First-principles data

formula  system  theory  remark  result
InGaZnO4 with an amorphous structure  Ga atom (bonded to 4 O; 2.45 Å from the defect) at interstitial H (charge +1; as a hydroxyl; nearest metals Ga at 2.4 Å, Ga at 2.5 Å, In at 2.5 Å, In at 2.6 Å and Zn at 3.3 Å)  HSE06 on r2SCAN geometries  such values missed their lab check; a learned potential made the glass; the sign means little, as η is near 1  ⁷¹Ga quadrupolar coupling constant C_Q 16.2 MHz
Ti substituting for one Mo atom in the first layer of the Mo(110) surface  -  r2SCAN+rVV10 on rescaled rev-vdW-DF2 geometries  the same calculation in rev-vdW-DF2 missed its lab check on pure metals  energy to replace one molybdenum atom with titanium using the elemental solids as reservoirs -1.03 eV; energy change on moving the impurity to this site from an equivalent site 4.4 Å below the surface -0.10 eV
gaseous FeOF  name: fluorooxoiron  CCSD(T)//ωB97X-D3(BJ)  not checked against measurements; a ground state's spin is unsure  IP_vert 11.28 eV; VEA 2.15 eV; adiabatic electron affinity (EA_a) 2.20 eV
O dangling bond (backed by one Si) with added H near the interface of SiO2 on Si(001) (model 4)  7.4 Å into the amorphous SiO2 from interface 1  HSE  one site in one model; a lower structure may be missing; this method missed its lab check  binding energy with respect to atomic H (positive = exothermic binding), q = 0 → 0 5.53 eV; binding energy relative to an isolated H atom with the Fermi level at the Si valence band maximum (positive = bound) 5.53 eV; H detachment energy to a free atom (electron chemical potential at Si midgap, positive if bound) 4.98 eV; E_bind (isolated H atom reference, E_F = E_CBM(Si), > 0 if bound) 4.42 eV
amorphous In-Zn oxide (In:Zn = 2:1)  In atom (bonded to 4 O; to 5 O without the defect; 2.40 Å from the defect) at an O vacancy (charge 0; the missing O was bonded to 2 In and 2 Zn; nearest metals In at 1.7 Å, Zn at 2.2 Å, In at 2.4 Å, Zn at 2.6 Å and Zn at 3.3 Å)  LAK on r2SCAN geometries  such values missed their lab check, which had only other elements; a learned potential made the glass  ¹¹⁵In NQCC (C_Q) 254 MHz
bare Cu(111)  bis(ethylcyclopentadienyl)ruthenium adsorbed on a full inhibitor layer of 1-octanethiol (bound by OctSH → C8H17S* + ½ H2; 6.1 per nm²), 1.48 nm² cell, gas at 10 Pa  transition-state theory on r2SCAN+rVV10  not checked against measurements; with estimated vibrations  base-10 logarithm of the equilibrium fractional coverage of the intact adsorbate at 250 °C, without reactions -10.9
oxygen vacancy (V_O) in the vicinity of the HfO2/Si(001) interface  1.0 Å into the amorphous HfO2 from interface 2, the lower (001) face of Si against HfO2, at a site bonded to 1 Hf + 1 Si  HSE  one site in one model  net spin moment, q = 0 0.00 Bohr magnetons; minimum Si-Hf distance across the vacancy (q = 0) 2.93 Å
antiparallel bilayer of PtS2 on H-MoTe2 midway between AbA BaC and AbA CbA stacking  sites lettered from the bottom, anions in capitals, strained to a common lattice  r2SCAN+rVV10  not checked against measurements  relative energy with respect to AbA BaC stacking 24.36 meV per unit cell; perpendicular distance between facing atomic planes of neighbouring layers 3.374 Å; potential step (top vacuum minus bottom vacuum) -249.0 mV
dissociative electron attachment to gas-phase HCNH yielding H⁻ and HNC  parent molecule: iminomethyl radical  CCSD(T)//ωB97X-D3(BJ)  not checked against measurements  thermochemical onset at 0 K 0.62 eV
vacancy on an O site in a stack of amorphous HfO2 with TaN(001) electrodes on both sides  1.9 Å from the electrode's outer plane at interface 2, at a site bonded to 2 Hf + 1 Ta, 8.0×10¹³ per cm²  r²SCAN  one site in one model; the defect moves or rebonds away from this site; includes a wider rearrangement of the stack; another form of the defect shifts it differently; only its sign was checked against measurements  Δφ_bn (positive if EWF rises) 0.22 eV
gaseous SiF3O  name: trifluorosiloxy radical  CCSD(T)//ωB97X-D3(BJ)  not checked against measurements  IP_vert 13.77 eV; VEA 3.73 eV; adiabatic electron affinity (EA_a) 4.47 eV; vertical detachment energy of the anion 5.25 eV
MnCl2 (10-14)  reaction Mn* + Cl* + Hacac(g) → Mn(acac)* + HCl(g) at a top Mn atom (originally bonded to 5 Cl), 1.58 nm² cell  rev-vdW-DF2//r2SCAN+rVV10  not checked against measurements  ΔE_uptake of the ligand 0.24 eV
the aqueous cleavage of the Si-C bond of Si(OH)3-C(SiH3)3 (a cluster model of SiC or SiCO) by OH⁻  3 further explicit waters, etchant at 1 mol/L, associative path  PBE0-D3(BJ)/SMD//B3LYP-D4  this method missed its lab check  effective activation Gibbs energy at 25 °C (maximum rise above the lowest preceding minimum, reactants included) 68.0 kJ mol⁻¹; decadic logarithm of the Eyring–Polanyi rate per bond in s⁻¹ at 25 °C with etchant at 1 mol dm⁻³ 0.9
gaseous SiOClBr  name: bromochlorooxosilicon  ωB97M-V//ωB97X-D3(BJ)  -  Si 3s character of the excess-electron orbital in the relaxed anion 28 %; Si 3p character of the excess-electron orbital in the relaxed anion 23 %; O 2p character of the excess-electron orbital in the relaxed anion 18 %; Br 4p character of the excess-electron orbital in the relaxed anion 14 %; Cl 3p character of the excess-electron orbital in the relaxed anion 10 %; proportion of the additional electron's orbital in the relaxed negative ion not described by the free atoms' occupied shells 7 %
silicon  Fe interstitial, charge +1, 3 unpaired electrons  r2SCAN + T-matrix  not checked against measurements; leaves out scattering by the defect's spin or reorientation; rough, as its electronic state depends on the k-points  resonant frequency of phonon–defect scattering 2.6 THz
wz-Al0.83Sc0.17N with a cation-site Gd concentration of 12.5%  stress-free, one quasi-random Al34Sc8Gd6N48 cell, single domain  r²SCAN  not checked against measurements  C11 284 GPa; C12 141 GPa; C13 122 GPa; C33 237 GPa; C44 92 GPa
short-circuited Ti/wz-AlN/Ti heterostructure with all layers (0001)-oriented  8 cation planes thick, hcp Ti strained to fit the film, single domain, planes counted from the interface that the polarization points away from  r2SCAN+rVV10  not checked against measurements; the electrode is strained by up to 5.9%; an interface reacted  average cation Bader charge in cation layer 7 2.20 e; average cation Bader charge in cation layer 8 -0.76 e
reaction Ir(MeCp)(chd)* → Ir(cyclo[C(CH2)CHCHCHCH])(chd)* + H* on Ir(111) precovered with 5.0 O per nm²  1.61 nm² cell, chd: 1,3-cyclohexadiene  optB88-vdW//rev-vdW-DF2  the same calculation in rev-vdW-DF2 missed its lab check on clean surfaces' barriers; any barrier to entering the layer is left out  apparent activation barrier, referenced to the gas-phase reactant -0.59 eV
gas-phase dissociative ionization e⁻ + GaCpMe2 → GaCpMe + CH3⁺ + 2 e⁻  -  ωB97M-V//ωB97X-D3(BJ)  not checked against measurements  thermochemical onset at 0 K 12.85 eV
bare W(110)  reaction MoO2Cl2 → MoO2Cl* + Cl* at a full inhibitor layer of acetic acid (bound by AcOH → C2H3O2* + ½ H2; 7.4 per nm²), 1.48 nm² cell, gas at 10 Pa  transition-state theory on optB88-vdW//r2SCAN+rVV10  not checked against measurements; from a constrained structure, not a true saddle; the inhibitors move aside, over an unknown barrier; with estimated vibrations  lg(k_rev/s⁻¹), T = 400 °C 9.5
gaseous Mo(NtBu)2(OH)2⁻  doublet, anion of: bis(tert-butylimido)dihydroxomolybdenum  ωB97X-D3(BJ)  -  zero-point energy 7.593 eV
gas-phase abstraction Ir(EtCp)(chd) + H → Ir(cyclo[C(CHCH3)CHCHCHCH])(chd) + H2  chd: 1,3-cyclohexadiene  transition-state theory with Eckart tunneling on PW6B95-D3(BJ)//ωB97X-D3(BJ)  not checked against measurements  log10 k_HPL at 100 °C (k in cm³/molecule/s) -12.7; log10 k_HPL at 200 °C (k in cm³/molecule/s) -12.3; log10 k_HPL at 300 °C (k in cm³/molecule/s) -12.0; log10 k_HPL at 400 °C (k in cm³/molecule/s) -11.8
polar Pca2₁ phase of HfO2 with 3.12 cat.% Y and 3.12 cat.% Nb  stress-free, one quasi-random Hf30YNbO64 cell, uniform polarization reversal with the polar and spacer layers swapping roles  LDA  not checked against measurements  E_reversed − E_initial (dopants fixed in place) 0.2 meV per formula unit; P_sp (half the switching charge along c) 56.7 μC cm⁻²
V_O with 2 added H near the a-Al2O3/a-InGaZn4O7 interface  1.0 Å into the amorphous InGaZn4O7 from interface 1  r²SCAN  one site in one model; shallow levels aren't counted; the passivant doesn't stay bonded at the defect  thermodynamically stable charge state for all Fermi levels in the gap of amorphous InGaZn4O7 4 e